DFT results

crystal; system; functional; remark; result
Cl-covered Si(001)-2×1, strained by +1.5% in its plane; reaction H(g) + Cl* → HCl(g) (abstraction by a radical) at a surface Si atom, 2.44 nm² cell; transition-state theory on r²SCAN+rVV10; this method missed its lab check on barriers; "log10 of the reaction rate per free site in s⁻¹ from the gas at 1 Torr and 400 °C 4.6; log10 of the reaction rate per free site in s⁻¹ from the gas at 1 Torr and 600 °C 4.9; log10 of the reaction rate per free site in s⁻¹ from the gas at 1 Torr and 800 °C 5.2; log10 of the reaction rate per free site in s⁻¹ from the gas at 1 Torr and 1000 °C 5.4"
hydroxylated α-cristobalite SiO2(101) (single silanols, 4.9 OH/nm²); "reaction O-SiH3* + H → O-SiH2* + H2 (hydrogen abstraction by a radical; following O-H* + SiH3(NiPr2) → O-SiH3* + HNiPr2; the grafted Si is bonded to one O of the surface), slab area 1.63 nm² per cell"; transition-state theory on HSE06-D3(BJ)//r²SCAN+rVV10 with a CCSD(T) cluster correction; not checked against measurements; "log10 of the reaction rate per free site (s⁻¹) from the gas phase at 1 Torr and 100 °C 5.0; log10 of the reaction rate per free site (s⁻¹) from the gas phase at 1 Torr and 200 °C 5.1; log10 of the reaction rate per free site (s⁻¹) from the gas phase at 1 Torr and 300 °C 5.2; log10 of the reaction rate per free site (s⁻¹) from the gas phase at 1 Torr and 400 °C 5.3"